Simulation summary

- NbPt₃ (Pm-3m, cubic): r²SCAN E_f -0.56 eV atom⁻¹
- Ti₄NbN₅ (I4/mmm, tetragonal), with the lattice vectors of Hf₄NbN₅: GGA-PBEsol calculated band gap E_g 0.00 eV
- Zn2SSe (P-4m2): GW (G₀W₀@PBE) calculated band gap E_g 2.53 eV
- ZnSbS (Pnma, orthorhombic): PET-OMat-S (machine-learned potential) bulk modulus 31 GPa
- CaCoNiP₂ (I-4m2, tetragonal), +3.6% strain along [001], no Poisson relaxation: GGA-PBEsol magnetization M 0.17 μB/atom
- InGa₄BN₆ (Cm, monoclinic): revPBE m_e* 0.20 mₑ
- ordered Sn₀.₅Ge₀.₂₅Si₀.₂₅O₂ (P2/m, monoclinic): HSE calculated band gap E_g 3.47 eV
- Cu₂AuIn (F-43m, cubic), pressurized to 12 GPa: SevenNet-l3i5 (machine-learned potential) volume per atom 14.7 Å3/atom
- A15 Mo₃Al (Pm-3n, cubic), +1.2% (001) biaxial strain: GGA-PBEsol calculated band gap E_g 0.00 eV; vs measured: unstrained Mo3Al (A15, Pm-3n): band gap 0 eV (a metal, no gap)
- Mn₂TiSnO₆ (R3, rhombohedral), with the lattice vectors of Mn₂ZrSnO₆: GGA-PBE average nearest-neighbour interatomic distance 2.035 Å, mean distance between the titanium site and the 6 closest atoms 2.058 Å
- ordered Sn₀.₅Si₀.₅O₂ (C2, monoclinic): revPBE m_e* 0.67 mₑ
- calcite-type LuBO₃: GGA-PBEsol frequency of the lowest Γ-point optical mode (negative values denote imaginary frequencies) 97.51 cm^-1, mean electronic dielectric constant ε_∞ 3.518, mean long-wavelength refractive index 1.875, refractive index difference n_e − n_o -0.093